| formula | symmetry | method | remark | enthalpy of formation [eV atom⁻¹] |
|---|---|---|---|---|
| BrCl₂PY₂ | Pmmm | GGA-PBE | doubtful: it includes the strain energy of another functional's geometry | -1.7 |